Simulation summary

Compound; Case; Method; Remark; Initial-state part of the Mn 2p3/2 shift (relative to Mn bonded to 8 C in gaseous Mn(MeCp)(CO)3) [eV]
silanol-terminated SiO2 (α-cristobalite, (101) face) with 4.9 single ≡Si–OH sites per nm²; "Mn atom (in HMnS; bonded to S, and to 2 O of the surface) of the adsorbed product of the step O-Mn(EtCp)* + H2S → O-Mn(SH)* + EtCpH (earlier: Mn(EtCp)2 binds at O-H and loses EtCp as EtCpH), coverage 0.61 per nm²"; r2SCAN ΔSCF on r2SCAN+rVV10 geometries; "not checked against measurements; the product may have lower forms; about the mean of a spin-split line; less sure for a transition metal in a compound"; -0.61